Simulation summary

compound, case, functional, remark, result
a-InGaZnO (In:Ga:Zn = 2:1:2), "O atom (bonded to 1 In, 1 Ga and 2 Zn; to 1 In and 2 Zn without the defect; 3.21 Å from the defect) at interstitial H (charge +1; as a hydroxyl; nearest metals Zn at 2.4 Å, Zn at 2.5 Å, Zn at 2.5 Å, In at 2.6 Å and In at 3.0 Å)", r2SCAN, "not checked against measurements; a learned potential made the glass; includes a lasting rearrangement of the glass; without the cell's charged background, about 0.2 eV higher per unit of positive charge; with the core hole its sign may differ", initial-state ΔBE(O 1s) vs. the O mean in the defect-free film -0.28 eV; initial-state O 1s core-level binding energy shift relative to the same atom in the defect-free structure 0.50 eV
a regular Si-Si bond with added 2 H near the interface of SiO2 on Si0.5Ge0.5(001) strained to Si, 1.6 Å into the Si0.5Ge0.5 from interface 1, HSE06, one site in one model; includes a wider rearrangement of the stack; its depth differs with its charge; not checked against measurements, binding energy (positive if bound) relative to 2 separate atoms of interstitial H 8.4 Å into the Si0.5Ge0.5 (Fermi level at the VBM of Si0.5Ge0.5) 2.46 eV; binding energy (positive if bound) relative to 2 separate atoms of interstitial H 8.4 Å into the Si0.5Ge0.5 (Fermi level at mid-gap of Si0.5Ge0.5) 2.66 eV; binding energy (positive if bound) relative to 2 separate atoms of interstitial H 8.4 Å into the Si0.5Ge0.5 (Fermi level at the CBM of Si0.5Ge0.5) 1.92 eV